Simulation summary

compound, space group, system, functional, remark, result
amorphous InGaZnO4 (a-InGaZnO4), -, "O atom (neighbours Ga at 1.93 Å (which has 4 O), Zn at 2.04 Å (4 O), In at 2.07 Å (5 O), In at 2.45 Å (3 O); 3.47 Å from the defect) at an O vacancy holding one H (charge -1; as H on metal; the missing O was bonded to 1 Ga and 2 Zn; nearest metals Ga at 1.8 Å, Zn at 2.1 Å, In at 2.5 Å, Zn at 3.0 Å and Zn at 3.4 Å)", LAK ΔSCF on r2SCAN geometries, "not checked against measurements; a learned potential made the glass; metals trap two of the electrons, and in HSE06 such forms are almost never as stable as charge +1; includes a lasting rearrangement of the glass; without the cell's charged background, about 0.2 eV higher per unit of positive charge", O 1s XPS binding energy shift vs. the mean over O atoms in the defect-free film 0.90 eV
GaP, F-43m, "Ge on P's site at the perfect screw dislocation, Burgers vector 1/2⟨110⟩, line along ⟨110⟩, core structure: glide set, reconstructed with a double period, one defect per 15.4 Å of line", DFT-r2SCAN, this method missed its lab check in Si, "E_b to the dislocation (E_b > 0 attractive), E_F − E_VBM = 0.16 eV 1.22 eV; E_b to the dislocation (E_b > 0 attractive), E_F − E_VBM = 1.38 eV 0.70 eV"
MoCl4* → MoCl3* + Cl* on Mo(110) already carrying 5.3 × 10¹⁴ H adatoms/cm², -, 1.12 nm² surface supercell, RPBE//rev-vdW-DF2, "it may split as it lands; the barrier may be too low, as DFT didn't follow the whole path", energy barrier for the surface reaction from the adsorbed initial state 0.33 eV
an O vacancy in amorphous In-Ga-Zn oxide (In:Ga:Zn = 1:3:2), -, 168-atom sample no. 3, DFT-HSE06, a learned potential made the glass; not checked against measurements, "activation energy for long-range migration out of the deepest trap site, charge +2 1.30 eV"
alpha-Al2O3, "R-3c, rhombohedral", "N–N complex (N_{O}–N_{O}), lowest-energy configuration for each charge state", DD-r2SCAN, not checked against measurements, "charge-state transition level (2+/1+) referenced to the VBM 3.13 eV; shift per unit pressure of the (+2/+1) defect level measured from the valence band edge, E_T − E_V -16 meV/GPa; linear pressure coefficient of E_CBM − ε(+2/+1) 66 meV/GPa"
fcc Cu Σ5 (210)[001] symmetric tilt grain boundary with Ru segregant, -, "on Cu sites, solute coverage 3.5 atoms/nm²", PBEsol + Landauer transport, the same calculation in r2SCAN missed its lab check on pure metals' clean boundaries; what a magnetic solute adds depends strongly on the functional; the functionals differ on the solute's moment; may not be converged; its magnetic state is unsure, RA_↑ 1.07 fΩ m²; spin-down resistance-area product 1.07 fΩ m²
CoSi2, "Fm-3m, cubic", "fluorite structure, uniaxial compression along [111], other stress components relaxed", RPBE, past the first instability in r2SCAN, compressive Cauchy stress at a compressive strain of 20% 52.2 GPa
Si, "Fd-3m, cubic", "substitutional In on the Si site at the 90° Shockley partial dislocation, Burgers vector 1/6⟨112⟩, line along ⟨110⟩, glide plane (111), core structure: glide set, with the double-period reconstruction, one defect per 15.4 Å of line", HSE06 on r2SCAN geometries, the same calculation in r2SCAN missed its lab check, "E_b to the dislocation (E_b > 0 attractive), E_F − E_VBM = 0.09 eV 0.76 eV; E_b to the dislocation (E_b > 0 attractive), E_F − E_VBM = 0.97 eV 0.77 eV"
hydroxylated (-111) surface of monoclinic HfO2 with 2.3 terminal and 2.3 bridging OH groups per nm², -, "surface O atom (bonded to 2 H and Hf; donating an H bond to Cl; 0.2 Å above the adsorbate-free surface's top heavy atom) beside intact adsorbed TiCl4, adsorption density 0.76 nm⁻²", HSE06 ΔSCF on r2SCAN+rVV10 geometries, "its lab check passed, but had no case like this; a bond of the surface opens", "O 1s BE (vs. E_vac of the adsorbate-free surface, one-point calibration to experiment) 539.42 eV; ΔE_B(O 1s) relative to the substrate line 4.23 eV"
the gas-phase dissociative ionization e⁻ + SeH(NH2) → SeH + NH2⁺ + 2 e⁻, -, -, CCSD(T)//ωB97X-D3(BJ), not checked against measurements, thermochemical threshold E_th(0 K) 13.45 eV
α-cristobalite SiO2(101) with 4.9 single Si-OH groups per nm², -, "reaction O-SiMe3* + GaMe3 → O-GaMe2* + SiMe4 (inhibitor's displacement; following O-H* + SiMe3(NMe2) → O-SiMe3* + HNMe2; the grafted Si is bonded to one O of the surface), surface cell area 1.63 nm²", ωB97M-V//r2SCAN+rVV10, not checked against measurements, "activation barrier relative to the adsorbed state 2.61 eV; ΔE‡ measured from the infinitely separated reactants 1.75 eV; E_a,rev (from adsorbed products) 2.18 eV; overall energy barrier including desorption (largest rise from any state to a later one) 2.61 eV"
bare (0001)-oriented ruthenium surface, -, "surface Ru atom (bonded to 9 Ru, and to Ru of the adsorbate; level with the adsorbate-free surface's top heavy atom; one of 2 alike) beside reacted RuCp2 (split into C10H9Ru (on Ru) and H (on Ru)), adsorption density 0.99 nm⁻²", RPBE ΔSCF on r2SCAN+rVV10 geometries, "its lab check passed, but had no case like this; other products may be lower", Ru 3d5/2 XPS peak position on a Fermi-referenced binding-energy scale calibrated with one measured line 279.70 eV; ΔE_B(Ru 3d5/2) relative to the substrate line -0.30 eV
hydrogenated amorphous silicon carbide (SiC:H) with 42% H (modelled as Si40C44H60), -, "reaction Si-C + H2 → Si-H + H-C of one molecule with one Si-C bond, at one 1.97 Å bond picked for a low transition state, with the attacked Si bonded to 3 C and 1 Si, and the leaving C to 2 H and 2 Si at angles of 103°, 110° and 130° to the bond", rev-vdW-DF2 on r2SCAN+rVV10 geometries, the same calculation in r2SCAN+rVV10 missed its lab check on reaction energies; the glass is a bond-switching model, reaction energy relative to the gas-phase molecule and the pristine glass (negative = exothermic) -0.10 eV
hexagonal La2O3, "P-3m1, trigonal", "Si–vacancy complex (Si_{La}–V_{O}), lowest-energy configuration for each charge state", DFT-r2SCAN, not checked against measurements, "lowest principal value of the elastic dipole tensor for q = +3, E_F = E_VBM (positive = expansive) -13.6 eV; middle of the three eigenvalues of the elastic dipole P, charge state q = +3, Fermi level pinned at the VBM, P > 0 for expansion -8.6 eV; largest principal elastic dipole component, q = +3, Fermi level referenced to and set at the VBM (positive sign for lattice dilation) 8.6 eV"
gas-phase dissociative ionization e⁻ + InMeF(dmp) → InF(dmp) + CH3⁺ + 2 e⁻, -, dmp: 3-dimethylaminopropyl, ωB97M-V//ωB97X-D3(BJ), not checked against measurements, thermochemical threshold E_th(0 K) 12.54 eV
5-layer stack of WSe2 in AbA CaC AbA BcB CaC stacking, -, "site letters run upward through the stack, cations lowercase and anions uppercase", optB86b-vdW, not checked against measurements, absolute VBM position (referenced to the vacuum above) -5.128 eV; energy of the conduction band bottom with the top-side vacuum level set to zero -4.066 eV
HCHO(a) → HCO(a) + H(a) on the W(110) facet, -, -, r2SCAN+rVV10//rev-vdW-DF2, not checked against measurements, Δ_rE for separately adsorbed species -0.68 eV
gaseous Al(iPr), -, name: isopropylaluminium, ωB97X-D3(BJ), -, center–ligand internuclear distance R(Al–C) 2.000 Å
the aqueous cleavage of the Ge-Ge bond of GeH2(GeH3)-GeH3 (a cluster model of germanium) by water (helped by ethylenediamine), -, "3 further explicit waters, etchant at 1 mol/L, direct path with no adduct", r2SCAN-D4/SMD//B3LYP-D4, "this method missed its lab check; no saddle was found, so a constrained structure stands in for it", "Gibbs energy of the first transition state relative to the separated reactants (Ge-O forms, Ge-Ge breaks and 2 H transfers, 25 °C) 119.8 kJ/mol"
Sn(NMe2)4 adsorbed on bare Pt(111), -, "coverage 0.94 per nm², intact", r2SCAN+rVV10, "partly dissociated, with a bond stretched by over 18%", surface deformation energy 0.23 eV; E(adsorbate in adsorbed geometry) − E(relaxed free adsorbate) 2.80 eV; interaction energy between the deformed adsorbate and the deformed surface -7.54 eV; nonlocal vdW term of the adsorption energy -1.44 eV
Ti2AlC, P63/mmc, "H trapped at a vacancy of C, H next to 6 Ti, including the vacancy's formation, H taken from H2 gas, removed C referred to the pure element", r2SCAN+rVV10 on rescaled r2SCAN geometries, not checked against measurements, E_sol (no ZPE) 2.62 eV; dissolution energy with r2SCAN zero-point correction 2.63 eV
BaIrP, P213, r2SCAN structure, DFT-PBEsol, -, ρ₀λ product (constant mean free path approximation) 38.1 ×10⁻¹⁶ Ω m²
an isolated pair of neutral Ne and Ag atoms, -, lowest electronic state found, scalar-relativistic r2SCAN, -, energy of the HOMO with the atoms 1.1 Å apart -2.01 eV; energy of the HOMO with the atoms 1.2 Å apart -2.68 eV; energy of the HOMO with the atoms 1.3 Å apart -3.19 eV; energy of the HOMO with the atoms 1.4 Å apart -3.51 eV; energy of the HOMO with the atoms 1.5 Å apart -3.73 eV; energy of the HOMO with the atoms 1.6 Å apart -3.89 eV
a-InGaZnO (In:Ga:Zn = 2:1:2), -, "O atom (bonded to 1 In, 1 Ga and 2 Zn; 2.79 Å from the defect) at interstitial H (charge -1; as H on metal; nearest metals Zn at 1.5 Å, Zn at 1.9 Å, Zn at 2.3 Å, In at 2.7 Å and Zn at 3.3 Å)", LAK on r2SCAN geometries, such values missed their lab check; a learned potential made the glass; usually not the lowest form at this charge; includes a lasting rearrangement of the glass, electric quadrupole coupling constant C_Q of the O-17 nucleus -2.72 MHz
3-atom Ni cluster on θ-TaN(0001) with a full layer of NH in the sites of the next N, -, "lowest-energy geometry found, no chemical reaction with the support", RPBE, the same calculation in r2SCAN+rVV10 missed its lab check; a much lower form may have been missed; rests on an intact structure that is metastable against reacting with the surface; an idealized termination, "average adatom–adatom binding energy per atom of the cluster, isolated-adatom reference (positive = attractive) 0.33 eV; single-atom removal energy, referenced to an isolated adatom on the surface 0.83 eV; energy per metal atom referenced to the bulk phase of the metal 2.07 eV; binding energy per atom relative to free atoms (positive = bound) 2.06 eV"
Pca21-phase ZrO2 doped with 6.25% Y and 6.25% Ga (cation-site basis) and containing 3.12% compensating O vacancies (O-site basis), -, "zero external stress, one Zr28Y2Ga2O62 SQS supercell, one domain, index 1 for the long axis and 3 for the polar axis, pointing along P relative to fluorite", DFT-HSE06, not checked against measurements; the polar phase is strongly distorted; functionals disagree widely, piezoelectric coefficient e33 -1.28 C/m²
the gas-phase dissociative ionization e⁻ + SiH(NHMe) → Si(NHMe)⁺ + H + 2 e⁻, -, -, B2GP-PLYP-D3(BJ)//ωB97X-D3(BJ), not checked against measurements, thermochemical threshold E_th(0 K) 9.71 eV
splitting of chemisorbed CH3CH into adsorbed CH3C and a hydrogen adatom on Si-terminated Mo3Si(110), -, -, RPBE//rev-vdW-DF2, not checked against measurements, Δ_rE for separately adsorbed species 0.35 eV
C, Fd-3m, "interstitial H, neutral, 1 unpaired electron, 1e20 defects/cm³", r2SCAN + T-matrix and Boltzmann transport, this method missed its lab check; leaves out scattering by the defect's spin or reorientation, phonon thermal conductivity at 200 K 2640 W/(m·K); phonon thermal conductivity at 400 K 872 W/(m·K); phonon thermal conductivity at 600 K 625 W/(m·K)
wurtzite AlN, P63mc, "Mg on Al's site next to interstitial H, charge 0, atom: N with 3 Al at 1.84 to 1.85 Å and 1 Mg at 2.01 Å, 2.0 Å from the defect", PBEsol ΔSCF on r2SCAN geometries, such values missed their lab check, N 1s binding energy shift with respect to the pristine bulk -0.63 eV
[Cu(NO3)2(H2O)4] dissolved in water, -, "octahedral, doublet, ligand bound by 2 O; ligand, in any protonation state: nitrate", B3LYP-D4/C-PCM with 12 explicit outer waters, -, average distance from copper to the oxygen donor atoms of the ligand 2.414 Å; average Cu–OH₂ bond length 2.006 Å; number of solute–H···OH₂ hydrogen bonds to the outer waters 7; total number of HBs accepted from the outer solvating waters 6
Al_Hf–V_O complex at the 180° (100) domain wall in orthorhombic Pca2_1 Hf0.5Zr0.5O2, -, "with the tetragonal pattern reversed and the polar layers in register, cations ordered in planes that alternate along c, charge +1, defect at (0, 0, 0) and (-0.25, -0.25, 0.25) of the non-polar parent's cell, 3-fold O site, one defect per 51 Å² of wall, wall moving with oxygen crossing the cation plane", HSE06 on r2SCAN+rVV10 geometries, "not checked against measurements; the wall slides freely from some places; a well on the path isn't counted; uncorrected for its images' field, which can attract the wall", "E_a for domain-wall motion past the defect (overall, easy direction) 0.920 eV; largest overall uphill energy for the domain wall to get past the defect, harder of the two directions 1.079 eV"